Calculated properties

GW (G0W0 from PBE) gives monoclinic indium aluminum oxide InAlO3 (Cm, no. 8) a calculated VBM–CBM gap of 3.60 eV.
DFT-PBE predicts that monoclinic AlIn2N2As (Pm, no. 6) (on the lattice of In2AlN2P) has a D(E) averaged from about 0.4 eV below to about 0.4 eV above E_F of 0.093 states/eV per atom.
PET-OMat-S (machine-learned potential) gives tetragonal Fe6PdPt intermetallic (P4/mmm, no. 123) an elastic modulus C44 of 69.39 GPa.
TASK gives cubic Na3OCl (Pm-3m, no. 221) (+2% biaxial strain in the (111) plane) a conduction-band effective mass of 0.47 m_e.
SevenNet-l3i5 (machine-learned potential) gives NaCl-type ZrAs a compression modulus of 123 GPa.
PET-OMAD-S (machine-learned potential) gives tetragonal ordered BaZr0.5Ti0.5O3 (P4/mmm, no. 123) (+2% uniaxial strain along [001]) an energy relative to the unstrained structure of 4.073 meV per atom and a uniaxial stress σ (positive in tension) of 4.696 GPa.
DFT-r2SCAN gives rhombohedral Zr3HfC3N (R3m, no. 160) a D(E) averaged from about 0.2 eV below to about 0.2 eV above E_F of 0.157 states/eV per atom.
rSCAN predicts that a two-dimensional (2D) nanosheet of molybdenum selenide MoSe2 (on the lattice of MoS2) has a calculated VBM–CBM gap of 1.57 eV.